RPBE//rev-vdW-DF2 run on breakdown of RhH(PF₃)₄ already adsorbed on Al/Rh-terminated RhAl(110) into RhH(PF₃)₃* and PF₃* finished: transition-state energy referenced to the vapor-phase reactant = 1.55 eV